Calculated properties

* GaBP₂ (P-4m2), lattice parameters set to AlBP₂ values: RPBE+D3 (remark: doubtful) static dielectric constant ε_0 12
* Li₂TaNbO₆ (R3), uniaxially strained by +3% along [0001]: DFT (PBE) harmonic mean of the directional hole effective masses 1.753 mₑ, strain energy 5.712 meV/atom, axial stress under uniaxial loading (tensile positive) 5.869 GPa